{"compound": "rhombohedral perovskite LaGaO3", "system": "temperature: 300", "method": "Boltzmann equation in r²SCAN", "orientationally averaged κ_lat at 300 K from r2SCAN [W/m-K]": 3.5}
{"compound": "Ge1 O6 Sb1 Y1", "space_group": "#149", "method": "a calculation of effective masses (r²SCAN on HSE06's structure, without spin-orbit coupling)", "direction-averaged hole mass [m_0]": 4.62, "electron DOS mass [m_0]": 0.43, "minimum directional electron effective mass [m_0]": 0.40, "effective electron mass mn* in the direction of largest mass [m_0]": 0.51, "CB to CB+1 separation ΔE at the CBM k-point [eV]": 2.76, "m*_DOS,h [m_0]": 14.20}
{"compound": "Ba1 Ge1 Ni2", "space_group": "#166", "method": "r²SCAN", "300 K resistivity of 8-nm-wide square nanowires calculated with the r²SCAN functional [μΩ cm]": 19.8}
{"compound": "Rb2LuInF6", "space_group": "R-3", "method": "HSE", "calculated band gap [eV]": 4.7}
{"compound": "(HF)4(NF3)", "space_group": "P1", "method": "HSE", "calculated smallest direct gap [eV]": 9.07}
{"compound": "Al1 H6 La1", "space_group": "#166", "method": "HSE", "calculated band gap [eV]": 3.4}
{"compound": "Cd1 F3 K1", "space_group": "#127", "system": "gap: HSE06, wavelength: 589, thickness: 500", "method": "r²SCAN with independent particles and HSE06's gap, where absorption reaches 1 per μm", "remark": "by direct transitions alone, 1.50 eV above the indirect gap", "photon energy at α = 1 × 10⁴ cm⁻¹ [eV]": 6.82}
{"compound": "B2 F1 H1 O4 Pb1", "space_group": "#1", "method": "HSE", "calculated smallest direct gap [eV]": 6.15}
{"compound": "BaPo2", "space_group": "P42/mnm", "method": "rev-vdW-DF2", "magnetic moment per atom [Bohr magnetons per atom]": 0.0}
{"compound": "Cl2 La4 O5", "space_group": "#166", "method": "r²SCAN+D4", "ρ [g/cm3]": 5.42, "E_hull (compound itself excluded from the hull) [meV atom⁻¹]": 73}
{"compound": "Bi1 Cl3 Cs2 F2", "space_group": "#63", "method": "HSE", "calculated band gap [eV]": 5.0}
{"compound": "Al1 O4 Rb1 Ti1", "space_group": "#34", "system": "no spin", "method": "r²SCAN", "E_f [eV atom⁻¹]": -3.1}
{"compound": "cubic Na2S", "system": "carriers: holes", "method": "a thermal average over PBEsol's bands (fitted to HSE06's, with spin-orbit coupling)", "hole conductivity effective mass (HSE06 bands) [m_0]": 3.454}
{"compound": "Ba1 Ca1 O4", "space_group": "#12", "method": "r²SCAN+rVV10", "magnetic moment per atom [Bohr magnetons per atom]": 0.0}
{"compound": "Au2 In1 Li4 Sn1", "space_group": "#115", "method": "r²SCAN", "smallest principal value of ħω_p [eV]": 5.67, "flat-surface solar absorptance [%]": 24, "Q_LSP (−ε′/ε″) at 633 nm": 3.57, "633 nm reflectivity [%]": 86, "T_vis (daylight, 10 nm thick film) [%]": 70, "variation of reflectance R with polarisation at 633 nm [points]": 4}
{"compound": "Co2 P1", "space_group": "#225", "method": "r²SCAN", "ρph(300 K) along the best-conducting direction (r2SCAN) [μΩ cm]": 4.59, "resistivity ratio of the least conductive to the most conductive direction at the r2SCAN level": 1, "Ziman resistivity ρe-ph at T = 77 K [μΩ cm]": 0.41, "r2SCAN relative temperature coefficient of the electron-phonon resistivity, d(ln ρ)/dT, at 300 K [% per K]": 0.41, "electron transport lifetime τtr at 300 K (Drude model, r2SCAN) [fs]": 30.0, "plasma energy ħω_p (r2SCAN) [eV]": 5.96}